{"compound": "hydroxylated α-cristobalite SiO2(101) (single silanols, 4.9 OH/nm²)", "system": "C atom (in C3H9O4Si; bonded to 3 H and O; one of 2 alike) of the adsorbed product of the step O-SiMe2(OMe)* + O3 → O-SiMe(OMe)(OOOMe)* (earlier: SiMe2(OMe)2 binds at O-H and loses OMe as MeOH), coverage 0.61 × 10¹⁴ cm⁻²", "method": "r2SCAN ΔSCF on r2SCAN+rVV10 geometries", "remark": "its lab check passed, but had no case like this; the product may have lower forms", "BE(C 1s) relative to E_vac of the surface prior to adsorption (single-line experimental calibration) [eV]": 292.20}
{"compound": "hydroxylated (-111) facet of m-HfO2 bearing 2.3 terminal and 2.3 bridging OH groups plus 2.3 adsorbed H2O per nm²", "system": "C atom (bonded to 3 H and C) of intact adsorbed EtOH, coverage 0.76 × 10¹⁴ cm⁻²", "method": "HSE06 ΔSCF on r2SCAN+rVV10 geometries", "remark": "its lab check passed, but had no case like this", "BE(C 1s) relative to E_vac of the surface prior to adsorption (single-line experimental calibration) [eV]": 290.68}
{"compound": "hydroxylated α-Al2O3(0001), with 15.3 bridging OH per nm²", "system": "C atom (in a molecule with no bond to the surface; bonded to 3 H and C; one of 2 alike) of intact adsorbed Hf(MeCp)2Me(OMe), coverage 0.73 per nm²", "method": "HSE06 ΔSCF on r2SCAN+rVV10 geometries", "remark": "its lab check passed, but had no case like this", "BE(C 1s) relative to E_vac of the surface prior to adsorption (single-line experimental calibration) [eV]": 289.50}